Simulation summary

When La2F3Br3 [P-6] is calculated with WC, the cell volume per atom is 21.4 Å³/atom.